Computed values

Cd4ZnSe2Te3 (R3m) by PET-OMat-S (machine-learned potential) → shear modulus (Hill average) 14.54 GPa, Young's modulus (Hill average) 38.70 GPa, elastic constant C11 58.37 GPa, elastic constant C12 27.45 GPa, elastic constant C13 25.45 GPa, elastic constant C33 70.67 GPa
CuZn₂Au₃Ni₆ (C2/m) by HSE (remark: doubtful: the cell isn't fully relaxed) → volume 13.7 Å³/atom
RbCs₃S₂ (P4̄m2), under 0.5 GPa by r²SCAN → volume 42.5 Å³/atom
V5Mo3 (P4/mmm), on the lattice of Ta5Mo3 by r²SCAN → theoretical band gap 0.00 eV
Mo₃W₄Nb₂ (P3̄m1) by TM → theoretical band gap 0.00 eV
RhAlMo₂ (Cmmm) by GGA-PBEsol → formation energy -0.19 eV/atom
Al₄PdNiRu₄ (Amm2), -1.5% uniaxial deformation along [001], cell otherwise fixed by GGA-PBEsol → lowest optical phonon at the zone centre (negative if imaginary) -49.13 cm⁻¹
Sn₂CaTe₃ (Immm) by GGA-PBEsol (remark: doubtful) → static dielectric constant 98.8